First-principles data

Compound & Symmetry & Case & Functional & Result \\
\hline
tetragonal Mg2HgZnSe4(100) & I-42m, No. 121 & 11.9 Å thick & DFT-PBEsol & calculated bandgap energy 1.42 eV \\
orthorhombic Ti6HfIn & Amm2, No. 38 & - & DFT-PBEsol & calculated bandgap energy 0.00 eV \\
stannite Cu2CdGeSe4 & I-42m & Pd substituting for Ge, 1 in 5 & DFT-PBEsol & calculated energy gap between occupied and unoccupied states 0.000 eV \\
tetragonal Zr3Mn2Au & P4/mmm, No. 123 & neutral manganese-on-zirconium antisite (Mn(Zr)) (13-fold site), 24-atom simulation cell & MS0 & density of electronic states g(E) within roughly 0.4 eV on either side of the Fermi level 0.903 states/eV per atom; spin polarisation near the Fermi level -28.00 %; total magnetic moment per cell 21.06 μB; maximum site-projected spin moment 3.902 μB \\
Na4InBr5 & - & (100)-oriented film, parent-cubic {310} orientation, thickness of about 14 Å, with replacement of the outermost sodium by lithium & hybrid DFT (HSE06) & calculated bandgap energy 3.00 eV \\
tetragonal CoPt3 & I4/mmm, No. 139 & - & PBEsol+DMFT & maximum long-time d-shell magnetic moment in the paramagnetic phase 1.510 μB; instantaneous d-shell moment (maximum over sites) 1.872 μB \\
orthorhombic MoSSe & Pmma, No. 51 & freestanding sheet, 2-layer slab & r2SCAN+D3(BJ) & cleaving energy 0.46 J m⁻² \\
tetragonal K2FeGeTe4 & I-42m, No. 121 & neutral iron vacancy (V(Fe)), 32-atom supercell, referenced to the pure elements & DFT (r2SCAN) & defect formation energy 0.68 eV \\